With r2SCAN, we obtain for Ruddlesden-Popper Ba2SnO4 [I4/mmm] (carriers: electrons, per-atom: 0.1) a r2SCAN-calculated critical temperature for superconductivity at an electron doping level of 0.1 per atom of 14.7 K, a r2SCAN-based critical temperature for superconductivity in anisotropic theory under n-type doping of 0.1 electrons per atom of 33.7 K, a r2SCAN λep at 0.1 e⁻/atom doping of 0.89 and an Allen-Dynes logarithmic average frequency ωln for n-type doping of 0.1 carriers per atom, calculated with r2SCAN of 22.7 meV.